Computed values

## Cd$_3$In (space group Pm$\bar{3}$m), +2.4% biaxial strain parallel to (001), zero out-of-plane strain
PBEsol results
lowest q = 0 optical phonon frequency ν$_{opt}$ (minus sign if imaginary): 51.48 cm⁻¹

## Sr$_4$Ag$_3$Ga (space group Pmm2)
PBEsol results
lowest q = 0 optical phonon frequency ν$_{opt}$ (minus sign if imaginary): 39.60 cm⁻¹

## NbCo$_8$ (space group I4/mmm)
SevenNet-0 (machine-learned potential) results
lowest q = 0 optical phonon frequency ν$_{opt}$ (minus sign if imaginary): 121.0 cm⁻¹

## ordered Cs$_{0.25}$Rb$_{0.75}$GdO$_2$ (space group R$\bar{3}$m)
PBEsol results
lowest q = 0 optical phonon frequency ν$_{opt}$ (minus sign if imaginary): 58.16 cm⁻¹